Computed values

With r2SCAN meta-GGA, we obtain for La₂Pd₄Ga₃Al (P-4m2, No. 115) an interband ε2 at 0.5 eV of 99, an interband ε2 at 0.75 eV of 52, an interband ε2 at 1 eV of 35, an interband ε2 at 1.25 eV of 23, an interband ε2 at 1.5 eV of 17 and an interband ε2 at 2 eV of 13.
Calculations on TiVNi₆ (P-6m2, No. 187) with r2SCAN meta-GGA yield an interband ε2 at 3 eV of 22 and an interband ε2 at 5 eV of 7.8.
Calculations on Zr₂TaRh (P4/mmm, No. 123) with r2SCAN meta-GGA yield an interband ε2 at 3 eV of 15 and an interband ε2 at 5 eV of 13.
Calculations on SrAu₅ (F-43m, No. 216) with r2SCAN meta-GGA yield an interband ε2 at 0.5 eV of 85, an interband ε2 at 0.75 eV of 26, an interband ε2 at 1 eV of 19, an interband ε2 at 1.25 eV of 20, an interband ε2 at 1.5 eV of 29 and an interband ε2 at 2 eV of 17.